First-principles data

r²SCAN with HSE06 band edges predicts that an O-on-F antisite defect (OF) in rhombohedral dysprosium oxyfluoride (under the most favorable growth conditions for the defect) has a formation energy ΔEf with the Fermi level at the center of the bandgap of -0.56 eV.
r²SCAN+rVV10 with HSE06 band edges predicts that the BiOBr monolayer/Pt(111) interface (remark: this method failed a lab check: a barrier's change between two contacts, against spectra) has an n-SBH of 0.055 eV.
r²SCAN+rVV10 gives SnSe2 (tin diselenide) in I-42d an rms displacement of Sn along c at 298 K of 0.117 Å, a 298 K rms displacement ⟨u_⊥c²⟩^(1/2) of tin atoms of 0.128 Å, an rms displacement of Se along c at 298 K of 0.154 Å and a 298 K rms displacement ⟨u_⊥c²⟩^(1/2) of selenium atoms of 0.142 Å.
r2SCAN meta-GGA gives the 197Au Mössbauer spectrum of Y2RhAuAl4 in Amm2 a gold quadrupole splitting Δ of 1.79 mm/s, a main component Vzz of the EFG tensor at Au of 16.7 ×10²¹ V/m² and an EFG asymmetry (Au) of 0.21.
r²SCAN+rVV10 gives the 197Au Mössbauer spectrum of KMgAuTe2 in Cmme a gold quadrupole splitting Δ of -4.87 mm/s, a main component Vzz of the EFG tensor at Au of -44.6 ×10²¹ V/m² and an EFG asymmetry (Au) of 0.43.
r2SCAN meta-GGA gives CaAuSi in C2/m a main component Vzz of the EFG tensor at Au of 23.2 ×10²¹ V/m² and an EFG asymmetry (Au) of 0.21.
r²SCAN+rVV10 gives the 193Ir Mössbauer spectrum of RbNiIrCl6 in P312 an iridium quadrupole splitting Δ of 0.30 mm/s, a main component Vzz of the EFG tensor at Ir of 1.94 ×10²¹ V/m² and an EFG asymmetry (Ir) of 0.00.
r²SCAN+U gives Ag2MnTeO6 in R3 (at 300 K) a phonon thermal conductivity of 2.2 W/(m·K), a phonon thermal conductivity of the isotopically pure crystal of 2.2 W/(m·K), a lattice thermal conductivity of a polycrystal with 100 nm grains of 1.9 W/(m·K), a lattice thermal diffusivity (D_lat) of 0.86 mm²/s, a volumetric heat capacity at constant volume of 2.51 MJ/(m³ K) and a heat-capacity-weighted phonon–phonon linewidth in per cent of frequency of 3.0.